DFT results

Formula & Case & Theory & Remark & Initial-state chemical shift of the O 1s binding energy from its mean in the defect-free film [eV] & ΔEB(O 1s, initial state) with respect to the same site in the defect-free cell [eV] \\
\hline
amorphous InGaZnO4 generated with a cooling rate of 270 K/ps & O atom (bonded to 1 In, 1 Ga and 2 Zn; 3.86 Å from the defect) at interstitial H (charge -1; as H on metal; nearest metals Ga at 1.6 Å, Ga at 2.0 Å, In at 2.6 Å, Zn at 3.5 Å and Zn at 3.5 Å) & r²SCAN & not checked against measurements; a learned potential made the glass; usually not the lowest form at this charge; without the cell's charged background, about 0.2 eV higher per unit of positive charge; with the core hole its sign may differ & 0.03 & -0.02 \\